Computed values

At the vdW-DF-cx level, VGa (Cmmm) shows a transverse acoustic velocity v_T in polycrystalline form of 2.870 km s⁻¹ and an elastic Debye temperature θ_D of 399.7 K.
According to HSE06 hybrid DFT, CdCN₂ (cadmium carbodiimide) (I4̄2d) (biaxially strained by +0.75% in the (100) plane) has a cell length c of 5.648 Å, a theoretical density of 3.704 g/cm³, an average nearest-neighbor distance of 1.468 Å, a shortest N–X distance (X in the first shell) of 1.222 Å, a maximum first-shell N–neighbour separation r_max of 1.222 Å and an out-of-plane strain ε_⊥ for the (100) orientation of -1.443 %.
At the optB88-vdW level, ZrGe (zirconium monogermanide) (Cmcm) shows a mean density of states in a window of roughly ±0.2 eV centred on E_F of 0.415 states/eV per atom and an average Fermi velocity of 3.869 10⁵ m/s.
At the HSE12s+SOC level, BaAu₂Ni (R3̄m) shows a mean density of states in a window of roughly ±0.2 eV centred on E_F of 0.490 states/eV per atom and an average Fermi velocity of 3.215 10⁵ m/s.